{"formula": "VFeCoSi", "sg": "F-43m", "xc": "PBEsol", "frequency of the lowest Γ-point optical mode (negative values denote imaginary frequencies) [1/cm]": 233.9}
{"formula": "orthorhombic NbNiSi", "sg": "Imma", "xc": "SevenNet-l3i5 (machine-learned potential)", "frequency of the lowest Γ-point optical mode (negative values denote imaginary frequencies) [1/cm]": 126.5}
{"formula": "Sc3Al2N5", "sg": "R-3m", "case": "+1% biaxial strain in the (0001) plane", "xc": "HSE06", "frequency of the lowest Γ-point optical mode (negative values denote imaginary frequencies) [1/cm]": 123.9}
{"formula": "rhombohedral Ti₂InS", "sg": "R3m", "xc": "r2SCAN", "frequency of the lowest Γ-point optical mode (negative values denote imaginary frequencies) [1/cm]": 88.51}
{"formula": "CdZn2Te3", "sg": "Cc", "case": "-1.5% biaxial strain in the (001) plane", "xc": "r2SCAN", "frequency of the lowest Γ-point optical mode (negative values denote imaginary frequencies) [1/cm]": 36.30, "average electronic part of the relative permittivity": 7.762, "polarization-averaged long-wavelength refractive index": 2.786}
{"formula": "hexagonal Ti₄C₂GeAl", "sg": "P6̄m2", "xc": "SevenNet-l3i5 (machine-learned potential)", "frequency of the lowest Γ-point optical mode (negative values denote imaginary frequencies) [1/cm]": 75.02}
{"formula": "trigonal Zn₃Be₃Se₅Te", "sg": "P3m1", "xc": "PBEsol", "frequency of the lowest Γ-point optical mode (negative values denote imaginary frequencies) [1/cm]": 37.02, "average electronic part of the relative permittivity": 6.955, "polarization-averaged long-wavelength refractive index": 2.637}
{"formula": "TiPtHg", "sg": "P4/nmm", "case": "+2.4% shear strain between [100] and [001]", "xc": "r2SCAN", "frequency of the lowest Γ-point optical mode (negative values denote imaginary frequencies) [1/cm]": 39.71}
{"formula": "monoclinic InAl₂P₂Bi", "sg": "Cm", "xc": "PBEsol", "frequency of the lowest Γ-point optical mode (negative values denote imaginary frequencies) [1/cm]": 49.43, "average lattice thermal conductivity at 300 K [W m⁻¹ K⁻¹]": 11.57, "direction-averaged lattice contribution to the thermal conductivity at 300 K with every element isotopically pure [W m⁻¹ K⁻¹]": 11.57}
{"formula": "Cu2InGaTe4", "sg": "I-4", "xc": "MACE-MPA-0 (machine-learned potential)", "frequency of the lowest Γ-point optical mode (negative values denote imaginary frequencies) [1/cm]": 54.84}
{"formula": "orthorhombic GaAsO₄", "sg": "C222₁", "xc": "r2SCAN", "frequency of the lowest Γ-point optical mode (negative values denote imaginary frequencies) [1/cm]": 66.09}
{"formula": "orthorhombic Rb₃AgI₄", "sg": "Cmmm", "xc": "PET-OMat-S (machine-learned potential)", "frequency of the lowest Γ-point optical mode (negative values denote imaginary frequencies) [1/cm]": -26.37}
{"formula": "monoclinic TlGaSSe", "sg": "C2/m", "case": "+3% strain along [100], no Poisson relaxation", "xc": "rVV10", "frequency of the lowest Γ-point optical mode (negative values denote imaginary frequencies) [1/cm]": 25.90}
{"formula": "ZrGa2", "sg": "P6/mmm", "xc": "CHGNet 0.3.0 (machine-learned potential)", "remark": "doubtful: it relaxed to a cell whose proportions differ from the given one's by over 8%", "frequency of the lowest Γ-point optical mode (negative values denote imaginary frequencies) [1/cm]": 39.71}
{"formula": "trigonal RbNaHgF₆", "sg": "P312", "case": "cell parameters taken from CsNaHgF₆", "xc": "SevenNet-0 (machine-learned potential)", "frequency of the lowest Γ-point optical mode (negative values denote imaginary frequencies) [1/cm]": 56.53}
{"formula": "monoclinic Cs₂TiF₄Cl₂", "sg": "C2/m", "case": "at 2 gigapascals", "xc": "PBEsol", "frequency of the lowest Γ-point optical mode (negative values denote imaginary frequencies) [1/cm]": 40.23}